## BaAg2SiS3Se in Cm
HLE16 results
electron effective mass: 0.32 electron masses

## Ti<sub>4</sub>WRu<sub>3</sub> in I4/mmm
LDA+SOC results
remark: doubtful: it includes the strain energy of another functional's geometry
formation energy: -0.51 eV per atom

## Hf<sub>2</sub>N<sub>2</sub>S in P-3m1, at 6 GPa
HSE06 results
calculated smallest direct gap: 3.038 eV

## Cs2K2OAt2 in I4/mmm
r2SCAN results
lowest optical phonon at the zone centre (negative if imaginary): 27.07 cm⁻¹
mean electronic relative permittivity: 3.087
long-wavelength refractive index (mean over directions): 1.757

## GdCuO<sub>2</sub> in P6<sub>3</sub>/mmc, at 4.5 GPa
PBEsol results
largest spin moment on one atom: 6.832 μB

## cubic BaFeO<sub>3</sub> in Pm-3m, at 1.5 GPa
PBEsol results
remark: without LO-TO splitting
highest zone-center phonon: 455 cm⁻¹

## ordered In<sub>0.5</sub>Al<sub>0.5</sub>Sb in P-4m2
r2SCAN results
lattice constant a: 4.501 Å
lattice constant c: 6.361 Å
density: 4.965 g/cm³
mean distance to the nearest neighbour: 2.726 Å
shortest distance from In to another atom: 2.819 Å

## Ag<sub>4</sub>Al in C2/m
r2SCAN results
density: 9.072 g/cm³
mean distance to the nearest neighbour: 2.821 Å
lattice constant a: 8.894 Å
lattice constant b: 4.119 Å
lattice constant c: 6.266 Å
β of the conventional cell: 133.0 °

## Sc<sub>2</sub>InGa<sub>2</sub>N<sub>5</sub> in C2/m
PBEsol results
electron effective mass: 0.54 electron masses

## Ga<sub>4</sub>Al<sub>2</sub>N<sub>4</sub>SbP in Cm, +3% biaxial strain in the (100) plane, other dimensions held
r²SCAN+SOC results
density of states within about 0.4 eV of the Fermi level: 0.081 states/eV per atom
energy relative to the unstrained cell: 25.50 meV/atom
mean in-plane stress, positive in tension: 8.670 GPa

## NaLiBe<sub>2</sub>As<sub>2</sub> in P-3m1
MACE-MPA-0 (machine-learned potential) results
elastic constant C44: 25.21 GPa
Poisson's ratio (Hill average): 0.225
longitudinal speed of sound in a polycrystal: 5.716 km/s
transverse speed of sound in a polycrystal: 3.405 km/s
elastic Debye temperature: 434.8 K

## Mg<sub>6</sub>Hf<sub>2</sub>ZrIn<sub>3</sub> in C2/m, at 6 GPa
PBEsol results
volume: 19.3 Å³ per atom

## TiMnRhSn in F-43m
optB88-vdW results
shear modulus (Hill average): 86.71 GPa
Young's modulus (Hill average): 225.2 GPa
elastic constant C11: 296.0 GPa
elastic constant C12: 131.6 GPa
elastic constant C44: 89.85 GPa
Poisson's ratio (Hill average): 0.299

## CaNi2Al in R-3m
r2SCAN results
volume: 18.1 Å³ per atom

## Pb<sub>4</sub>Bi<sub>2</sub>O in I4/mmm
r²SCAN+rVV10 results
formation energy: -0.27 eV per atom

## ordered CaSe<sub>0.8</sub>Te<sub>0.2</sub> in Immm
PET-OMat-S+D3(BJ) (machine-learned potential) results
bulk modulus: 49 GPa

## CsRbSe in P42/mmc
PET-OMat-S (machine-learned potential) results
formation energy: -1.06 eV per atom

## Ga<sub>2</sub>Al<sub>2</sub>As<sub>3</sub>Bi in Cmm2
PET-OMAD-S (machine-learned potential) results
formation energy: -0.21 eV per atom

## silver indium telluride (AgInTe<sub>2</sub>) in C2/m
PBEsol results
lattice constant a: 7.264 Å
lattice constant b: 4.219 Å
lattice constant c: 7.220 Å
density: 7.615 g/cm³
mean distance to the nearest neighbour: 2.935 Å
mean distance from Te to its 6 nearest neighbours: 2.966 Å
experimental value: AgInTe2 (chalcopyrite, I-42d): density = 6.12 g/cm³ (X-ray)

## Ga<sub>4</sub>AlN<sub>2</sub>P<sub>3</sub> in R3m
r2SCAN results
remark: without LO-TO splitting
highest zone-center phonon: 701 cm⁻¹

## MnRh2Ga in Fm-3m, -0.75% uniaxial strain along [001]
HSE06 results
calculated band gap: 0.00 eV

## Sn<sub>7</sub>S<sub>3</sub>Se<sub>4</sub> in R3m, on the lattice of Pb7S3Se4
HSE06 results
calculated band gap: 0.47 eV

## InGa<sub>3</sub>PSb<sub>2</sub>As in Pmm2, -3% uniaxial strain along [001], other dimensions held
HSE06 results
mean distance to the nearest neighbour: 2.490 Å
shortest distance from P to its first shell of neighbours: 2.406 Å
longest distance from P to its first shell of neighbours: 2.542 Å

## Zn<sub>2</sub>Al<sub>3</sub> in R-3m
BLYP results
remark: without LO-TO splitting
highest zone-center phonon: 230 cm⁻¹